First-principles data

- anatase TiO$_2$ (I4$_1$/amd), yttrium–fluorine complex (YTi–FO), charge 0, atom: Y with 5 O at 2.12 to 2.23 Å and 1 F at 2.25 Å, part of the defect: HSE06 ΔSCF on r2SCAN geometries (remark: such values missed their lab check, which had only other elements) Y 3d core-level binding energy shift relative to substitutional Y on the Ti site in charge state -1 0.53 eV